F-terminated bixbyite In2O3(111) (fluorinated, 3.4 bridging F nm⁻²) with an additional 1.1 HF nm⁻² adsorbed, in-plane supercell area: 1.78 nm2
functional: HSE06//r2SCAN+rVV10
remark: a rebuilt layer, which a real surface needn't reach
change in the vacuum level from the unmodified surface, with potentials aligned deep in the slab: -0.02 eV

Si0.5Ge0.5(100)-(2×1), with one H on each dimer atom, after replacing 3.3 H per nm² by Cl, 1.23 nm² cell
functional: RPBE//r2SCAN+rVV10
remark: one random arrangement of the alloy; r2SCAN+rVV10 missed its lab check on level shifts
change in the vacuum level from the unmodified surface, with potentials aligned deep in the slab: 0.62 eV

β-Si3N4(0001) (6.0 NH2 nm⁻², 6.0 NH nm⁻²) covered with 4.0 nm⁻² of adsorbed HF, in-plane supercell area: 1.50 nm2
functional: RPBE//r2SCAN+rVV10
change in the vacuum level from the unmodified surface, with potentials aligned deep in the slab: 0.68 eV

GaAs(110) surface carrying 1.5 adsorbed chlorine atoms per nm², with no adsorbates beforehand, in-plane supercell area: 1.35 nm2
functional: rev-vdW-DF2//r2SCAN+rVV10
remark: r2SCAN+rVV10 missed its lab check on level shifts
change in the vacuum level from the unmodified surface, with potentials aligned deep in the slab: 0.42 eV

fully Si–OH terminated 4H-SiC(0001) (one OH per top Si) after Cl replaces 6.1 × 10¹⁴ OH per cm², in-plane supercell area: 0.98 nm2
functional: HSE06//r2SCAN+rVV10
remark: on the hexagonally stacked one of this polytype's two terraces; r2SCAN+rVV10 missed its lab check on level shifts; the starting surface has a lower form
change in the vacuum level from the unmodified surface, with potentials aligned deep in the slab: 0.75 eV

hydroxylated anatase TiO2(001) with 4.7 singly coordinated OH per nm², after adsorbing 0.8 HCl per nm², in-plane supercell area: 1.28 nm2
functional: r2SCAN+rVV10
remark: a rebuilt layer, which a real surface needn't reach
change in the vacuum level from the unmodified surface, with potentials aligned deep in the slab: -0.25 eV

restructured a-SiO2 with F after substituting 2 F for each of 2.1 O atoms per nm², in-plane supercell area: 1.45 nm2
functional: r2SCAN+rVV10
remark: one patch of a glass that a learned potential made
change in the vacuum level from the unmodified surface, with potentials aligned deep in the slab: 0.05 eV

initially bare AlN(10-10), after adsorbing 8.6 F per nm², 0.93 nm² cell
functional: r2SCAN+rVV10
remark: a rebuilt layer, which a real surface needn't reach
change in the vacuum level from the unmodified surface, with potentials aligned deep in the slab: 1.76 eV

initially clean monoclinic HfO2(-111) with 0.8 O per nm² each replaced by 2 F, in-plane supercell area: 1.31 nm2
functional: r2SCAN+rVV10
change in the vacuum level from the unmodified surface, with potentials aligned deep in the slab: 0.05 eV

initially bare Ge(100), with buckled dimers (p(2×2)), after adsorbing 1.6 H per nm², 1.28 nm² cell
functional: RPBE//r2SCAN+rVV10
remark: r2SCAN+rVV10 missed its lab check on level shifts
change in the vacuum level from the unmodified surface, with potentials aligned deep in the slab: 0.00 eV

Si(110), with one H on each top Si atom, after adsorbing 3.2 H per nm², 1.25 nm² cell
functional: rev-vdW-DF2//r2SCAN+rVV10
remark: a rebuilt layer, which a real surface needn't reach; r2SCAN+rVV10 missed its lab check on level shifts
change in the vacuum level from the unmodified surface, with potentials aligned deep in the slab: 0.04 eV

initially bare α-Al2O3(0001) slab carrying 5.1 adsorbed HBr per nm², in-plane supercell area: 1.37 nm2
functional: r2SCAN+rVV10
change in the vacuum level from the unmodified surface, with potentials aligned deep in the slab: 2.33 eV

single-layer MoS2 after substitution of 1.4 S/nm² by Cl, in-plane supercell area: 1.40 nm2
functional: rev-vdW-DF2//r2SCAN+rVV10
change in the vacuum level from the unmodified surface, with potentials aligned deep in the slab: -0.08 eV

initially bare (10-10) surface of GaN after replacing 2.0 N per nm² with 3 Cl each, in-plane supercell area: 0.99 nm2
functional: rev-vdW-DF2//r2SCAN+rVV10
change in the vacuum level from the unmodified surface, with potentials aligned deep in the slab: 1.81 eV

reconstructed clean β-Ga2O3(010) surface after adsorption of 7.3 H/nm², in-plane supercell area: 1.37 nm2
functional: rev-vdW-DF2//r2SCAN+rVV10
remark: a rebuilt layer, which a real surface needn't reach
change in the vacuum level from the unmodified surface, with potentials aligned deep in the slab: -1.58 eV

fluorinated monoclinic ZrO2(001), with 7.5 bridging F per nm², after adsorbing 3.7 HF per nm², 1.07 nm² cell
functional: rev-vdW-DF2//r2SCAN+rVV10
change in the vacuum level from the unmodified surface, with potentials aligned deep in the slab: 0.03 eV

rearranged OH-terminated amorphous Ta2O5 after adsorption of 0.8 HF/nm², in-plane supercell area: 1.27 nm2
functional: HSE06//r2SCAN+rVV10
remark: one patch of a glass that a learned potential made
change in the vacuum level from the unmodified surface, with potentials aligned deep in the slab: 0.37 eV

pristine InP(110) after adsorption of 4.1 HCl/nm², in-plane supercell area: 1.47 nm2
functional: rev-vdW-DF2//r2SCAN+rVV10
remark: r2SCAN+rVV10 missed its lab check on level shifts
change in the vacuum level from the unmodified surface, with potentials aligned deep in the slab: 1.19 eV

diamond(100)(2×1) + 4.0 H/nm², adsorbed on the bare symmetric-dimer surface, in-plane supercell area: 1.01 nm2
functional: HSE06//r2SCAN+rVV10
remark: r2SCAN+rVV10 missed its lab check on level shifts; r2SCAN+rVV10's magnetism here may be an artefact
change in the vacuum level from the unmodified surface, with potentials aligned deep in the slab: -0.77 eV

wurtzite ZnO(0001), hydroxylated at 5.6 bridging OH per nm², with F substituted for 3.7 OH per nm², in-plane supercell area: 1.08 nm2
functional: r2SCAN+rVV10
remark: the polar slab has an unscreened field
change in the vacuum level from the unmodified surface, with potentials aligned deep in the slab: 1.71 eV

initially bare a-InGaZnO4 after replacement of 1.7 O/nm² with F (2 F per O replaced), in-plane supercell area: 1.16 nm2
functional: rev-vdW-DF2//r2SCAN+rVV10
remark: one patch of a glass that a learned potential made
change in the vacuum level from the unmodified surface, with potentials aligned deep in the slab: 0.20 eV

hydroxylated bixbyite Y2O3(111), with 3.1 bridging OH per nm², after replacing 3.1 OH per nm² by Cl, 1.94 nm² cell
functional: r2SCAN+rVV10
change in the vacuum level from the unmodified surface, with potentials aligned deep in the slab: 1.76 eV

initially bare (100) surface of MgO after replacing 5.7 O per nm² with 2 Br each, in-plane supercell area: 1.41 nm2
functional: HSE06//r2SCAN+rVV10
remark: a rebuilt layer, which a real surface needn't reach
change in the vacuum level from the unmodified surface, with potentials aligned deep in the slab: 2.13 eV

initially bare α-MoO3(010) slab carrying 3.1 adsorbed HF per nm², in-plane supercell area: 1.29 nm2
functional: rev-vdW-DF2//r2SCAN+rVV10
remark: the slab may be too thin
change in the vacuum level from the unmodified surface, with potentials aligned deep in the slab: 0.04 eV

hydroxylated rutile SnO2(110), with 4.7 terminal OH and 4.7 bridging OH per nm², after adsorbing 0.8 HCl per nm², 1.29 nm² cell
functional: HSE06//r2SCAN+rVV10
remark: sensitive to the slab's thickness
change in the vacuum level from the unmodified surface, with potentials aligned deep in the slab: 0.03 eV